Simulation summary

- Sn₂Ir₂Ca (P4/nmm), neutral iridium monovacancy (4-fold site), 30-atom cell: DFT-LDA density of states within about 0.4 eV of the Fermi level 0.514 states/eV per atom
- Al₄NiPtRh₂ (R3̄m), neutral rhodium monovacancy, 32-atom cell: DFT (PBEsol) density of states within about 0.4 eV of the Fermi level 0.433 states/eV per atom
- CoInSb (F4̄3m): r2SCAN meta-GGA density of states within about 0.4 eV of the Fermi level 0.675 states/eV per atom
- Zr₄SiC₂ (P2₁/m), neutral carbon self-interstitial, 28-atom cell: HSE06 hybrid DFT density of states within about 0.4 eV of the Fermi level 0.340 states/eV per atom
- Al₂InNiRh₂Hf₃ (Cm), neutral hafnium-on-aluminum antisite defect, 27-atom cell: r2SCAN meta-GGA density of states within about 0.4 eV of the Fermi level 0.439 states/eV per atom
- MoTiW₂Te₈ (Pmm2), neutral tellurium-on-tungsten antisite defect (site 1 of 2), 24-atom cell: r2SCAN meta-GGA density of states within about 0.4 eV of the Fermi level 0.535 states/eV per atom
- Ga₄AuSr₂Ge₃ (P4̄m2): PBEsol+D3(BJ) density of states within about 0.4 eV of the Fermi level 0.314 states/eV per atom
- ZrTiSe4 (P2/m), S substituting for Se (next to 2 Ti and 1 Zr), 1 in 16: r2SCAN+SOC density of states within about 0.4 eV of the Fermi level 0.199 states/eV per atom